Computed values

Compound	Symmetry	System	Functional	Remark	Result	experiment
W2AlInS8	C2/m	C2/m order with 100% unlike pairs	SevenNet-0 (machine-learned potential)	-	transverse speed of sound in a polycrystal 2.206 km/s; elastic Debye temperature 266.8 K	-
C4H7I2NSe2	Cc, #9	-	HSE06 hybrid DFT	-	formation energy -0.10 eV/atom	-
NiO	I4/m	on the lattice of ZnO	PBEsol+DMFT	-	theoretical band gap 3.08 eV	unstrained NiO (phase not stated): band gap 3.7 eV (from high-temperature measurements, conductivity and photoconductivity)
Cu3MoS4	P-43m, #215	-	r2SCAN meta-GGA	-	lattice constant a 5.452 Å; density 4.251 g/cm³; mean distance to the nearest neighbour 2.302 Å	-
In3Sc5	C2/m, #12	-	DFT (PBEsol)	-	volume 23.0 Å³/atom	-
Nb3B2	P4/mbm	+2% uniaxial strain along [110]	r2SCAN meta-GGA	-	mean transverse strain -0.449 %	-
AlCLi	P63/mmc, #194	-	PET-OMAD-S (machine-learned potential)	-	lowest optical phonon at the zone centre (negative if imaginary) -89.02 cm⁻¹	-
CdHg2Te3	P-3m1, #164	at the lattice parameters of Hg2ZnTe3	HSE06 hybrid DFT	-	density of states within about 0.2 eV of the Fermi level 0.410 states/eV per atom	-
VO	P-62m	-	r2SCAN meta-GGA	doubtful: the run may have ended in a false, metastable or unconverged electronic or spin state	density of states within about 0.2 eV of the Fermi level 0.741 states/eV per atom; spin polarisation near the Fermi level 83.95 %; largest spin moment on one atom 1.054 μB	-
Cl6FeKLa	P312, #149	-	r2SCAN meta-GGA	-	density 2.692 g/cm³; mean distance to the nearest neighbour 2.598 Å; lattice constant a 6.864 Å; lattice constant c 6.749 Å; mean distance from the La site to its 6 nearest neighbours 2.793 Å	-
O7P4Se	P-1, #2	-	r²SCAN+D3(BJ)	doubtful	hole mass (harmonic mean over directions) 2.178 m_e	-
HP1-silicon disulfide	-	-	r²SCAN+D3(BJ)	-	theoretical band gap 3.42 eV	-
Br2GeLa2	P-3m1, #164	[1-100]–[11-20] shear strain: +2.25%	LAK	-	hole mass (harmonic mean over directions) 0.955 m_e	-
Pt2Cu3Al5	P4/mmm	-	r2SCAN meta-GGA	-	density of states within about 0.2 eV of the Fermi level 0.250 states/eV per atom	-
HfO6SiZr	I4mm, #107	-	DFT (PBEsol)	-	electron effective mass 0.27 m_e	-
thiourea	P21212, #18	at 0.5 GPa	rVV10	doubtful	hole mass (harmonic mean over directions) 1.686 m_e	-